Simulation summary

| Formula | Symmetry | Case | Theory | Result |
|---|---|---|---|---|
| La2TaNbSe8 | C2 | on the lattice of Lu2TaNbSe8 | PBEsol | frequency of the lowest Γ-point optical mode (negative values denote imaginary frequencies) 27.38 cm-1 |
| 3R-MoSe2 | R3m | -3% uniaxial strain along [11-20], other dimensions held | LDA | frequency of the lowest Γ-point optical mode (negative values denote imaginary frequencies) 169.5 cm-1 |
| InGa₃SbAs₃ | Amm2, no. 38 | at 2 gigapascals | PBEsol | frequency of the lowest Γ-point optical mode (negative values denote imaginary frequencies) 41.23 cm-1 |
| CaPdAg | Imma, no. 74 | - | PBEsol | frequency of the lowest Γ-point optical mode (negative values denote imaginary frequencies) 69.78 cm-1; electron-phonon mass enhancement parameter λ 0.134; electronic MFP λe (T = 300 K) 22.75 nm |
| NiTe2 | Pnnm | - | r2SCAN | frequency of the lowest Γ-point optical mode (negative values denote imaginary frequencies) 65.07 cm-1 |
| LaGaSeS | Pm, no. 6 | - | HSE06 | frequency of the lowest Γ-point optical mode (negative values denote imaginary frequencies) 87.80 cm-1 |
| ZnCdPb₂P₃As | P1, no. 1 | - | MACE-MPA-0 (machine-learned potential) | frequency of the lowest Γ-point optical mode (negative values denote imaginary frequencies) 48.48 cm-1 |
| Ta5NbC4 | P4/m | at 3 GPa | CHGNet 0.3.0 (machine-learned potential) | frequency of the lowest Γ-point optical mode (negative values denote imaginary frequencies) 48.80 cm-1 |
| KAgSe | P4/nmm, no. 129 | under +5.4% shear between [001] and [110] | PBEsol | frequency of the lowest Γ-point optical mode (negative values denote imaginary frequencies) 43.09 cm-1 |
| PbFCl-type LaSeF | - | - | r2SCAN | frequency of the lowest Γ-point optical mode (negative values denote imaginary frequencies) 83.83 cm-1; average lattice thermal conductivity at 300 K 4.098 W m-1 K-1; κL perpendicular to c at 300 K 4.313 W m-1 K-1; κph ∥ c at 300 K 3.667 W m-1 K-1; direction-averaged lattice contribution to the thermal conductivity at 300 K with every element isotopically pure 4.135 W m-1 K-1 |
| Cd2GeSiN4 | I-4 | - | PET-OMat-S (machine-learned potential) | frequency of the lowest Γ-point optical mode (negative values denote imaginary frequencies) 115.3 cm-1 |
| Ta₂Se | P4/nmm, no. 129 | - | HSE06+D3(BJ) | frequency of the lowest Γ-point optical mode (negative values denote imaginary frequencies) 66.92 cm-1 |
| InAl₂PAs₂ | Cm, no. 8 | - | PBEsol | frequency of the lowest Γ-point optical mode (negative values denote imaginary frequencies) 68.37 cm-1; average lattice thermal conductivity at 300 K 18.89 W m-1 K-1; direction-averaged lattice contribution to the thermal conductivity at 300 K with every element isotopically pure 18.91 W m-1 K-1 |
| Be2ZnCdSe4 | Pc | - | HSE06 | frequency of the lowest Γ-point optical mode (negative values denote imaginary frequencies) 54.77 cm-1 |
| Ta₂O₅ | C2/m, no. 12 | - | PET-OMAD-S (machine-learned potential) | frequency of the lowest Γ-point optical mode (negative values denote imaginary frequencies) 82.33 cm-1 |
| altaite (PbTe) | - | +3.6% [111] uniaxial strain, lateral dimensions fixed | SG4 | frequency of the lowest Γ-point optical mode (negative values denote imaginary frequencies) 27.38 cm-1 |
| Sn₄SiS₄Se₆ | P3m1, no. 156 | - | r2SCAN+D3(BJ) | frequency of the lowest Γ-point optical mode (negative values denote imaginary frequencies) 13.26 cm-1 |
| In3AlP3As | Amm2 | -1.2% biaxial strain in the (010) plane | r2SCAN | frequency of the lowest Γ-point optical mode (negative values denote imaginary frequencies) 52.43 cm-1; mean high-frequency relative permittivity 9.216; isotropically averaged refractive index n(λ → ∞) 3.036 |
| Cu₃PS₄ | P4̄3m, no. 215 | - | PET-OMAD-S (machine-learned potential) | frequency of the lowest Γ-point optical mode (negative values denote imaginary frequencies) 79.32 cm-1 |
| ZnPS₃ | C2/m, no. 12 | - | LDA | frequency of the lowest Γ-point optical mode (negative values denote imaginary frequencies) 62.60 cm-1 |
| LiBa2SbO | P4/mmm | - | MACE-MPA-0 (machine-learned potential) | frequency of the lowest Γ-point optical mode (negative values denote imaginary frequencies) -167.9 cm-1 |
| RbAlPH | P6₃mc, no. 186 | +3% isotropic strain within the (0001) plane | LDA | frequency of the lowest Γ-point optical mode (negative values denote imaginary frequencies) 66.38 cm-1 |
| MgCdHgS₃ | Cm, no. 8 | - | r2SCAN | frequency of the lowest Γ-point optical mode (negative values denote imaginary frequencies) 35.13 cm-1; average lattice thermal conductivity at 300 K 2.301 W m-1 K-1; direction-averaged lattice contribution to the thermal conductivity at 300 K with every element isotopically pure 2.328 W m-1 K-1 |
| ScAgGa | P6̄m2, no. 187 | -0.75% strain applied along the [11̄00] axis | PET-MAD-S 1.6 (machine-learned potential) | frequency of the lowest Γ-point optical mode (negative values denote imaginary frequencies) 73.85 cm-1 |